{"formula": "Zn5SSe3Te", "sg": "R3m, no. 160", "xc": "DFT-PBEsol", "CBM effective mass [m0]": 0.09}
{"formula": "AuGaO2", "sg": "R-3m", "case": "at 10 GPa", "xc": "hybrid DFT (HSE06)", "lattice parameter a [angstrom]": 2.950, "c-axis lattice parameter [angstrom]": 18.20, "ρ_calc [g/cm^3]": 10.85, "mean NN distance [angstrom]": 1.988, "d_min(O–first shell) [angstrom]": 1.967, "longest center-to-vertex distance in the O coordination polyhedron [angstrom]": 2.050}